Hf2NiGeSi(010) slab in C2/m, slab thickness = 3.9 Å | DFT-r2SCAN | mean density of states in a window of roughly ±0.2 eV centred on E_F 0.619 states/eV per atom
NbCoP(010) slab in Pnma, slab thickness = 3.6 Å | DFT-PBEsol | mean density of states in a window of roughly ±0.2 eV centred on E_F 0.819 states/eV per atom
Mg3PtPd, (001)-oriented film, film thickness ca. 9 Å, Miller indices {110} in the underlying tetragonal lattice, Ag substitution at the outermost Mg positions | DFT-HSE06 | mean density of states in a window of roughly ±0.2 eV centred on E_F 0.257 states/eV per atom
MoAlN2 in P3m1 | r2SCAN+SOC | mean density of states in a window of roughly ±0.2 eV centred on E_F 0.733 states/eV per atom | Fermi velocity averaged over the Fermi surface 2.338 10⁵ m/s
LaSb, (110) film, about 15 Å thick, with Lu for the outermost La | PBEsol+SOC | mean density of states in a window of roughly ±0.2 eV centred on E_F 0.573 states/eV per atom
RuIr in Pmma | DFT-r2SCAN | mean density of states in a window of roughly ±0.2 eV centred on E_F 0.883 states/eV per atom | Fermi velocity averaged over the Fermi surface 5.132 10⁵ m/s
TaPt2Ni(100) slab in Pmmn, slab thickness = 4.4 Å | DFT-r2SCAN | mean density of states in a window of roughly ±0.2 eV centred on E_F 0.901 states/eV per atom
Ir2PtNiAl4 in P4mm | DFT-HSE06 | mean density of states in a window of roughly ±0.2 eV centred on E_F 0.178 states/eV per atom
Ru2CuAl3, (010)-oriented film, around 12 Å thick, {110} surface in the parent cubic setting | HISS | mean density of states in a window of roughly ±0.2 eV centred on E_F 0.264 states/eV per atom
Mg4PdAu2 in R-3m, (0001) surface, 14.6 Å film | DFT-r2SCAN | mean density of states in a window of roughly ±0.2 eV centred on E_F 0.357 states/eV per atom
MgAg2Cu, (110)-oriented film, roughly 11 angstroms thick | DFT-HSE06 | mean density of states in a window of roughly ±0.2 eV centred on E_F 0.268 states/eV per atom
Pd2NiTe2 in Ibam, (110) surface, 10.9 Å film | DFT-r2SCAN | mean density of states in a window of roughly ±0.2 eV centred on E_F 0.570 states/eV per atom
Ca3Mg2Zn2, (100)-oriented film, ~11 Å thick, indexed on the ordered crystal's axes, outermost Mg replaced by Cd | HISS | mean density of states in a window of roughly ±0.2 eV centred on E_F 0.604 states/eV per atom
Fe2CoNi3(10-10) slab in P-3m1, slab thickness = 6.4 Å | DFT-r2SCAN | mean density of states in a window of roughly ±0.2 eV centred on E_F 0.918 states/eV per atom | spin polarization ratio near the Fermi energy -69.45 % | maximum spin magnetic moment on a single atom 3.034 μ_B
SrMgGa4, (10-10) film, about 12 Å thick (on the ordered crystal's own axes), with Pb for the outermost Ga | DFT-PBEsol (remark: doubtful) | mean density of states in a window of roughly ±0.2 eV centred on E_F 0.422 states/eV per atom
Ba6Mg2In(100) slab in Fmmm, slab thickness = 6.1 Å | DFT-HSE06 | mean density of states in a window of roughly ±0.2 eV centred on E_F 0.830 states/eV per atom
fluorite-type PtSn2(110) slab, slab thickness = 9.1 Å | DFT-PBEsol | mean density of states in a window of roughly ±0.2 eV centred on E_F 0.320 states/eV per atom
MgLa2P2, (100)-oriented film, ~12 Å thick, indexed on the ordered crystal's axes, outermost La replaced by Sc | DFT-HSE06 | mean density of states in a window of roughly ±0.2 eV centred on E_F 0.413 states/eV per atom
Ni6SnTe2 in I4mm, (100) surface, 5.6 Å film | DFT-HSE06 | mean density of states in a window of roughly ±0.2 eV centred on E_F 0.405 states/eV per atom
Sc2SbSe(11-20) slab in P-6m2, slab thickness = 3.9 Å | r2SCAN+SOC | mean density of states in a window of roughly ±0.2 eV centred on E_F 0.610 states/eV per atom
Nb2RuAl3, (10-10)-oriented film, ~13 Å thick, indexed on the ordered crystal's axes | DFT-PBEsol | mean density of states in a window of roughly ±0.2 eV centred on E_F 0.663 states/eV per atom
MnCu2Ga in Fm-3m | DFT-PBEsol | mean density of states in a window of roughly ±0.2 eV centred on E_F 0.331 states/eV per atom | Fermi velocity averaged over the Fermi surface 7.416 10⁵ m/s | spin polarization ratio near the Fermi energy 1.63 % | polycrystalline shear modulus in the Voigt-Reuss-Hill approximation 34.63 GPa | aggregate Young's modulus Y (VRH) 96.10 GPa | stiffness matrix element C11 145.8 GPa
AgInSn2 in P4/mmm | DFT-r2SCAN | mean density of states in a window of roughly ±0.2 eV centred on E_F 0.402 states/eV per atom | Fermi velocity averaged over the Fermi surface 9.729 10⁵ m/s
V4WRu, (110)-oriented film, roughly 8 angstroms thick | DFT-HSE06 | mean density of states in a window of roughly ±0.2 eV centred on E_F 0.662 states/eV per atom